DFT results

When a surface Zr atom (bonded to 6 O, and to N of the adsorbate; 1.3 Å below the adsorbate-free surface's top heavy atom) beside intact adsorbed SiH2(NEt2)2 on pristine (-111) facet of m-ZrO2 (areal coverage of 0.75 per square nanometer) is calculated with r2SCAN+rVV10, the shortest Zr–O bond length is 2.03 Å, the d_max(Zr–O) is 2.32 Å and the Zr(surface)-N(adsorbate) bond distance is 2.50 Å.